Calculated properties

At the HSE06 hybrid DFT level, the (W(Hf) + V(O)) complex in baddeleyite-type HfO2 (3-coordinate O site, mean O–Hf bond length 2.08 Å, spin-only moments 3 μB (charge -1) and 2 μB (charge -2)) (remark: the spin is unsure) shows a transition level above valence band (-1/-2) of 4.88 eV and a transition level below conduction band (-1/-2) of 0.84 eV.

According to r2SCAN+rVV10, the reaction O-H* + O-Sn(OH)3* → (O)2Sn(OH)2* + H2O (condensation; following O-H* + SnCl4 → O-SnCl3* + HCl and then O-SnCl3* + H2O → O-SnCl2(OH)* + HCl and then O-SnCl2(OH)* + H2O → O-SnCl(OH)2* + HCl and then O-SnCl(OH)2* + H2O → O-Sn(OH)3* + HCl; the grafted Sn is bonded to one O and two OH of the surface) on α-Al2O3(0001) bearing 15.3 bridging OH per nm² (hydroxylated) (periodic cell with a 1.37 nm² cross section) (remark: not checked against measurements) has a reaction energy (to the separated products) of 1.56 eV, a reaction energy (to the separated products, at the best site found) of 1.15 eV, a reaction energy (to the adsorbed products, before desorption) of 0.41 eV and a desorption energy of the gaseous product of 1.15 eV.

According to r2SCAN+rVV10 on r2SCAN geometries, cleavage through a sheet of Ir on Rh sites in the (111) plane of Rh in Fm-3m (4.0 Ir per nm² or 1 per 4 primitive cells of the plane, neutral cell, cut between atomic planes 2.19 Å apart) (remark: not checked against measurements) has a relaxed work of separation (both faces together) of 5.40 J/m².

According to r2SCAN with HSE06 band edges, P on O's site in ZnInGaO4 in R3m (on the 3a site with 3 Ga neighbours at a mean 1.91 Å, with the pure elements as reservoirs) (remark: a lower state may be missing; an unsure finite-size correction; not checked against measurements) has a formation energy with Fermi level in mid gap of 2.19 eV and a most stable charge with Fermi level in mid gap of 5 e.